crystal, symmetry, functional, 365 nm k value of the film, refractive index n of the film at 365 nm
monoclinic AgHgO2, P21/c, "r2SCAN+rVV10, with independent particles", 1.02, 2.08
trigonal ZnAl2, P-3m1, "r2SCAN+D4, with independent particles", 4.57, 0.69
two-layer pseudowollastonite (calcium metasilicate), C2/c, "r2SCAN with the gap of HSE06, with independent particles", 0.00, 1.67
tetragonal Tm2Hg, I4/mmm, "r2SCAN, with independent particles", 2.74, 1.98
ZrAl4C4, P-3m1, "r2SCAN, with independent particles", 0.51, 2.89
tetragonal ScTiO, P4/nmm, "r2SCAN, with independent particles", 1.78, 2.45
orthorhombic V3AsN, Cmcm, "r2SCAN, with independent particles", 2.60, 2.32
rhombohedral Sc2BiTe, R-3m, "r2SCAN+rVV10, with independent particles", 1.82, 2.85
trigonal SrFeIrO6, P312, "r2SCAN with the gap of HSE06, with independent particles", 1.01, 2.56
monoclinic BaGaBi2, C2/c, "r2SCAN, with independent particles", 2.80, 2.19
monoclinic Sc5ZrC4, C2/m, "r2SCAN, with independent particles", 1.66, 2.39
NaMg9Ag2, I41/amd, "r2SCAN, with independent particles", 2.89, 0.56
tetragonal TlCu2Se2, I4/mmm, "r2SCAN+rVV10, with independent particles", 1.70, 3.32
hexagonal TbPt2Cu3, P6/mmm, "r2SCAN, with independent particles", 2.57, 1.80
hexagonal Ni2NbGa, P63/mmc, "r2SCAN, with independent particles", 3.30, 2.88
Heusler Co2TiSn, Fm-3m, "r2SCAN+rVV10, with independent particles", 3.15, 3.09